First-principles data

4H-CSi, Hg<sub>Si</sub> defect, on the hexagonal site of Si, net spin 3 μB at charge +1 and 2 μB at charge 0
functional: r2SCAN + one-dimensional multiphonon theory with HSE06 coupling
remark: other routes probably dominate; such values missed their lab check badly, and real capture can be far faster
hole capture cross-section σ<sub>p</sub> at 300 K via direct multiphonon emission, defect charge q = 0 before capture: 7.8e-18 cm²

GaN, Cd<sub>Ga</sub> defect, net spin 1 μB at charge 0 and 0 μB at charge -1
functional: HSE06 + one-dimensional multiphonon theory
remark: from an extrapolated curve; near or past the s-wave limit, so it only shows fast capture; such values missed their lab check badly, and real capture can be far faster
hole capture cross-section σ<sub>p</sub> at 300 K via direct multiphonon emission, defect charge q = -1 before capture: 7.5e-13 cm²
hole capture cross-section σ<sub>p</sub> at 150 K via direct multiphonon emission, defect charge q = -1 before capture: 1.4e-12 cm²
hole capture cross-section σ<sub>p</sub> at 450 K via direct multiphonon emission, defect charge q = -1 before capture: 5.3e-13 cm²
hole capture coefficient C<sub>p</sub> at 300 K by direct multiphonon capture, initial charge state -1: 7.6e-06 cm³/s
activation energy of the hole capture cross section near 300 K for charge state -1: -0.02 eV

diamond cubic Si (Fd-3m), Au on Si's site next to Te on Si's site, net spin 1 μB at charge 0 and 0 μB at charge -1
functional: HSE06 + one-dimensional multiphonon theory
remark: the carrier changes its orbital on the way; such values missed their lab check badly, and real capture can be far faster
direct multiphonon-emission cross section for conduction-band electron capture at 300 K, q = 0: 1.4e-15 cm²
direct multiphonon-emission cross section for conduction-band electron capture at 150 K, q = 0: 1.6e-15 cm²
direct multiphonon-emission cross section for conduction-band electron capture at 450 K, q = 0: 1.2e-15 cm²
C<sub>n</sub> (300 K, direct multiphonon capture, defect charge q = 0 before capture): 3e-08 cm³/s
thermal activation energy of σ<sub>n</sub> near 300 K, electron capture at q = 0: -0.01 eV

β-N<sub>4</sub>Si<sub>3</sub>, Ag<sub>i</sub> defect, net spin 1 μB at charge 0 and 0 μB at charge -1
functional: HSE06 + one-dimensional multiphonon theory
remark: depends on where the coupling is taken; such values missed their lab check badly, and real capture can be far faster
direct multiphonon-emission cross section for conduction-band electron capture at 300 K, q = 0: 1.4e-15 cm²
direct multiphonon-emission cross section for conduction-band electron capture at 150 K, q = 0: 1.8e-15 cm²
direct multiphonon-emission cross section for conduction-band electron capture at 450 K, q = 0: 1.2e-15 cm²
C<sub>n</sub> (300 K, direct multiphonon capture, defect charge q = 0 before capture): 1.9e-08 cm³/s
thermal activation energy of σ<sub>n</sub> near 300 K, electron capture at q = 0: -0.01 eV

monoclinic HfO2 (P21/c), vacancy of Hf, net spin 0 μB at charge -2 and 1 μB at charge -3, in a metastable form at charge -2
functional: HISS + one-dimensional multiphonon theory with HSE06 coupling
remark: one charge is never the lowest (negative U); a lower electronic state was found; the carrier changes its orbital on the way; one vibration describes it poorly; from an extrapolated curve; such values missed their lab check badly, and real capture can be far faster
direct multiphonon-emission cross section for conduction-band electron capture at 300 K, q = -2: 8e-19 cm²

InP, Ga<sub>P</sub> defect, net spin 2 μB at charge 0 and 1 μB at charge -1
functional: r2SCAN + one-dimensional multiphonon theory with HSE06 coupling
remark: the spin is unsure; from an extrapolated curve; other routes probably dominate; depends on where the coupling is taken; such values missed their lab check badly, and real capture can be far faster
direct multiphonon-emission cross section for conduction-band electron capture at 300 K, q = 0: 1e-20 cm²

β-Ga<sub>2</sub>O<sub>3</sub> (C2/m, #12), Mn<sub>Ga</sub> defect, on the Ga site with 6 O neighbours at a mean 2.00 Å, net spin 3 μB at charge +1 and 4 μB at charge 0
functional: DD-r2SCAN + one-dimensional multiphonon theory with HSE06 coupling
remark: the host also self-traps holes; such values missed their lab check badly, and real capture can be far faster
hole capture cross-section σ<sub>p</sub> at 300 K via direct multiphonon emission, defect charge q = 0 before capture: 7e-19 cm²

Ge, Ag<sub>Ge</sub> defect, net spin 1 μB at charge 0 and 2 μB at charge -1
functional: r2SCAN + one-dimensional multiphonon theory with HSE06 coupling
remark: the spin is unsure; the carrier changes its orbital on the way; depends on the cell's size; other routes probably dominate; such values missed their lab check badly, and real capture can be far faster
direct multiphonon-emission cross section for conduction-band electron capture at 300 K, q = 0: 4e-21 cm²

OZn, N<sub>O</sub> defect, net spin 2 μB at charge +3 and 1 μB at charge +2
functional: DD-r2SCAN + one-dimensional multiphonon theory with HSE06 coupling
remark: one charge is never the lowest (negative U); from an extrapolated curve; other routes probably dominate; such values missed their lab check badly, and real capture can be far faster
direct multiphonon-emission cross section for conduction-band electron capture at 300 K, q = +3: 1.5e-15 cm²

zinc-blende SiGe (F-43m), Re on Si's site, an ordered alloy, net spin 2 μB at charge +1 and 1 μB at charge 0
functional: DD-r2SCAN + one-dimensional multiphonon theory with HSE06 coupling
remark: other routes probably dominate; depends on where the coupling is taken; such values missed their lab check badly, and real capture can be far faster
hole capture cross-section σ<sub>p</sub> at 300 K via direct multiphonon emission, defect charge q = 0 before capture: 5.3e-20 cm²

monoclinic O<sub>2</sub>Zr, Mo<sub>Zr</sub> defect, net spin 0 μB at charge +2 and 1 μB at charge +1
functional: HISS + one-dimensional multiphonon theory with HSE06 coupling
remark: the host also self-traps holes; other routes probably dominate; depends on where the coupling is taken; such values missed their lab check badly, and real capture can be far faster
hole capture cross-section σ<sub>p</sub> at 300 K via direct multiphonon emission, defect charge q = +1 before capture: 1.4e-23 cm²

GaInO<sub>4</sub>Zn (P2/m, #10), Os<sub>Ga</sub> defect, with its cations ordered, net spin 2 μB at charge +1 and 3 μB at charge 0
functional: r2SCAN + one-dimensional multiphonon theory with HSE06 coupling
remark: a lower electronic state was found; one charge would lose its carrier to a band; other routes probably dominate; near or past the s-wave limit, so it only shows fast capture; such values missed their lab check badly, and real capture can be far faster
direct multiphonon-emission cross section for conduction-band electron capture at 300 K, q = +1: 1.1e-18 cm²

N<sub>2</sub>OSi<sub>2</sub> (Cmc2<sub>1</sub>, #36), H<sub>i</sub> defect, net spin 0 μB at charge +1 and 1 μB at charge 0
functional: HISS + one-dimensional multiphonon theory with HSE06 coupling
remark: a lower electronic state was found; one charge is never the lowest (negative U); the carrier changes its orbital on the way; one vibration describes it poorly; such values missed their lab check badly, and real capture can be far faster
hole capture cross-section σ<sub>p</sub> at 300 K via direct multiphonon emission, defect charge q = 0 before capture: 8.1e-16 cm²

low quartz (O<sub>2</sub>Si), N<sub>O</sub> defect, net spin 2 μB at charge +1 and 1 μB at charge 0
functional: HISS + one-dimensional multiphonon theory with HSE06 coupling
remark: such values missed their lab check badly, and real capture can be far faster
hole capture cross-section σ<sub>p</sub> at 300 K via direct multiphonon emission, defect charge q = 0 before capture: 1.6e-15 cm²

corundum (Al<sub>2</sub>O<sub>3</sub>), P<sub>Al</sub> defect, net spin 0 μB at charge +2 and 1 μB at charge +1
functional: r2SCAN + one-dimensional multiphonon theory with HSE06 coupling
remark: one charge is never the lowest (negative U); from an extrapolated curve; near or past the s-wave limit, so it only shows fast capture; such values missed their lab check badly, and real capture can be far faster
direct multiphonon-emission cross section for conduction-band electron capture at 300 K, q = +2: 1.6e-12 cm²

AsGa, vanadium on the gallium site, net spin 2 μB at charge 0 and 3 μB at charge -1
functional: HISS + one-dimensional multiphonon theory with HSE06 coupling
remark: from an extrapolated curve; such values missed their lab check badly, and real capture can be far faster
direct multiphonon-emission cross section for conduction-band electron capture at 300 K, q = 0: 9e-19 cm²